Simulation summary

Crystal  Symmetry  System  Method  Remark  Result  observed
FeNiB2  P21/m, No. 11  +1.6% strain along [001], no Poisson relaxation  PBEsol  -  density of states N(E) averaged over approximately EF ± 0.2 eV 0.454 states/eV per atom; E_strain 2.378 meV atom⁻¹; σ_uniaxial (tensile > 0) 5.578 GPa  -
IrRu7Ge2Si6  Pm, No. 6  -  PBEsol  doubtful: it includes the strain energy of another functional's geometry  formation energy per atom -0.52 eV atom⁻¹  -
Cs2PdI6  Fm-3m  +2% uniaxial strain along [110], other dimensions held  PBEsol  -  average nearest-neighbor distance 2.969 angstrom; shortest Pd nearest-neighbour distance 2.688 angstrom; maximum first-shell bond length around palladium 2.690 angstrom  -
Cu2InGaO4  P-3m1, No. 164  -  GW (G0W0@PBEsol)  -  calculated electronic band gap 1.41 eV  -
scandium orthotantalate  Cmmm, No. 65  -  GW (G0W0@PBE)  -  calculated Eg^dir 3.938 eV  -
Fe3CoPt3Ni5  Pmm2  +3% biaxial strain in the (001) plane, other dimensions held  PW91  -  magnetic moment per atom 1.25 μ_B/atom  -
Fe3Co2Pt  P4/mmm, No. 123  ε_biax = -2.25% in the (001) plane  PBEsol  -  unit-cell edge length a 3.683 angstrom; lattice parameter c 10.34 angstrom; volumetric mass density 11.38 g/cm³; average nearest-neighbor distance 2.495 angstrom; shortest Co nearest-neighbour distance 2.428 angstrom; maximum first-shell bond length around cobalt 2.604 angstrom  -
LuScB2S6  R-3  -  PET-OMat-S+D3(BJ) (machine-learned potential)  -  formation energy per atom -1.23 eV atom⁻¹  -
boron monophosphide  P63/mmc, No. 194  -  PBE  doubtful: it includes the strain energy of another functional's geometry  formation energy per atom -0.04 eV atom⁻¹  BP (phase not stated): formation enthalpy = -27.6 kcal/mol (298 K, crystalline, fluorine bomb calorimetry)
hexagonal boron nitride  -  +1.5% strain along [0001], no Poisson relaxation  rev-vdW-DF2  -  average nearest-neighbor distance 1.449 angstrom; shortest N nearest-neighbour distance 1.449 angstrom; maximum first-shell bond length around nitrogen 1.449 angstrom  -
GaAl5P5Sb  Cm, No. 8  -  GFN1-xTB (tight binding)  -  Voigt–Reuss–Hill shear modulus 34.98 GPa; Young's modulus (Voigt–Reuss–Hill average) 90.04 GPa  -
AuBi  P4/mmm, No. 123  -  revPBE  -  density of states N(E) averaged over approximately EF ± 0.4 eV 0.397 states/eV per atom  -